Ag4 Cu1 In1(11-20) [P3m1, No. 156], 4.4 Å thick by DFT-r2SCAN -> surface energy 0.89 J m-2
Sc3 Si5 [P-62m, No. 189] by DFT-r2SCAN -> cell parameter a 6.305 Å, c-axis length 3.891 Å, theoretical density 3.413 g/cm3, mean NN distance 2.547 Å, average distance d_avg from Si to the 2 nearest atoms 2.396 Å
Si3 W5 [C2/c, No. 15], substitutional rhenium on the tungsten site (6-fold site), on 1 of 20 sublattice sites by r2SCAN+SOC (remark: doubtful: it includes the strain energy of another functional's geometry) -> energy of substitution 0.09 eV
Ge1 Ir2 Mg4 Si1 [P-6m2, No. 187], substitutional antimony on the germanium site, on 1 of 4 sublattice sites by rev-vdW-DF2 -> density of states N(E) averaged over approximately EF ± 0.4 eV 0.213 states/eV per atom
Al12 Mo2 Ta1 Ti1 [Fmmm, No. 69], substitutional germanium on the aluminum site (next to 8 Al and 4 Mo), on 1 of 24 sublattice sites by DFT-PBEsol -> energy of substitution 0.84 eV
VO2 [P-1], (100) surface, 9.2 Å film by DFT-HSE06 (remark: doubtful: it includes the strain energy of another functional's geometry) -> surface energy 0.75 J m-2
Ga2 In1 Sn1(1 0 0) [P4/nmm, No. 129], 7.4 Å thick by DFT-r2SCAN -> surface energy 0.30 J m-2
HfGaS [P4/nmm], neutral Ga vacancy, 24-atom cell, from the pure elements by DFT-r2SCAN -> formation energy 1.46 eV